[r²SCAN] orthorhombic HfSi2 (hafnium disilicide) (space group No. 63), C49 structure, axes c < a < b, in tension along [001], other stresses relaxed (remark: past the first instability in r2SCAN): strain energy (at 12.5% tensile strain) = 146.0 meV/atom, strain energy (at 15% tensile strain) = 196.5 meV/atom, strain energy (at 17.5% tensile strain) = 252.7 meV/atom, strain energy (at 20% tensile strain) = 313.1 meV/atom, strain energy (at 22.5% tensile strain) = 376.0 meV/atom, strain energy (at 25% tensile strain) = 440.1 meV/atom